DFT results

tetragonal cobalt aluminum germanide Co4Al3Ge (P4/mmm, #123), -2% (001) biaxial strain by DFT-PBEsol -> cell volume per atom 11.2 Å3/atom
orthorhombic magnesium antimonide MgSb2 (Immm, #71) by DFT-PBEsol -> cell volume per atom 25.6 Å3/atom